Computed values

Zn<sub>2</sub>GeSiN<sub>4</sub> [Pm], neutral N antisite on the Zn site (4-fold site), 32-atom host supercell, chemical potentials taken from the elemental phases | OFR2 (remark: doubtful: it includes the strain energy of another functional's geometry) | formation energy: 4.76 eV
CsKZnSn [P21/m], neutral Sn-on-Zn antisite, 32-atom cell, from the pure elements | vdW-DF2 (remark: doubtful: it includes the strain energy of another functional's geometry) | formation energy: 0.81 eV
Cr<sub>3</sub>KS<sub>5</sub> [C2/m], neutral vacant S site (site 4 of 5), 36-atom host supercell, chemical potentials taken from the elemental phases | AM05 (remark: not the ground state; doubtful: it includes the strain energy of another functional's geometry) | formation energy: 2.84 eV
Y2CoNiO6 [R-3], neutral Co vacancy, 40-atom cell, from the pure elements | r2SCAN+rVV10 (remark: doubtful: it includes the strain energy of another functional's geometry) | formation energy: 3.61 eV
portlandite CaH<sub>2</sub>O<sub>2</sub>, neutral interstitial Ca, 70-atom host supercell, chemical potentials taken from the elemental phases | PET-OMat-S+D3(BJ) (machine-learned potential) | formation energy: -1.17 eV
ZnCdSe<sub>2</sub> [I-42d], neutral Zn antisite on the Cd site, 32-atom host supercell, chemical potentials taken from the elemental phases | SevenNet-0 (machine-learned potential) | formation energy: -0.09 eV
Sr2CaMoN4 [Pmn21], neutral Sr vacancy, 32-atom cell, from the pure elements | HSE06 (remark: doubtful: it includes the strain energy of another functional's geometry) | formation energy: 5.98 eV
Al<sub>3</sub>GaSc<sub>4</sub>N<sub>8</sub> [Cm], neutral interstitial Ga, 32-atom host supercell, chemical potentials taken from the elemental phases | r²SCAN | formation energy: 5.90 eV
Sn3Ge2 [I-4m2], neutral Sn vacancy (site 1 of 3), 30-atom cell, Sn-rich | r²SCAN | formation energy: 2.16 eV
AgCu3V4O12 [Im-3], neutral Ag-on-V antisite, 40-atom cell, from the pure elements | HSE06 (remark: doubtful: it includes the strain energy of another functional's geometry) | formation energy: 8.91 eV
Mo<sub>8</sub>V [I4/mmm], neutral vacant Mo site (next to 8 Mo), 27-atom supercell, Mo-rich conditions | r2SCAN+SOC (remark: doubtful: it includes the strain energy of another functional's geometry) | formation energy: 3.35 eV
HgPd<sub>5</sub>Se [P4/mmm], neutral vacant Pd site (12-fold site), 28-atom host supercell, chemical potentials taken from the elemental phases | r2SCAN-L (remark: doubtful: it includes the strain energy of another functional's geometry) | formation energy: 0.95 eV
AlBN<sub>2</sub> [P3m1], neutral vacant N site (next to 1 B), 36-atom host supercell, chemical potentials taken from the elemental phases | LDA (remark: doubtful: it includes the strain energy of another functional's geometry) | formation energy: 5.80 eV
AlIn<sub>6</sub>P<sub>5</sub>Sb<sub>2</sub> [P1], neutral O interstitial defect, 28-atom host supercell, chemical potentials taken from the elemental phases | r2SCAN+D3(BJ) | formation energy: -2.71 eV
AuMn<sub>2</sub>N [R-3m], neutral vacant Au site, 28-atom host supercell, chemical potentials taken from the elemental phases | MACE-MPA-0 (machine-learned potential) | formation energy: 0.77 eV
AlGa<sub>5</sub>N<sub>3</sub>P<sub>3</sub> [Cm], neutral vacant Ga site (next to 3 N and 1 P), 36-atom host supercell, chemical potentials taken from the elemental phases | r2SCAN+D3(BJ)-ATM | formation energy: 4.64 eV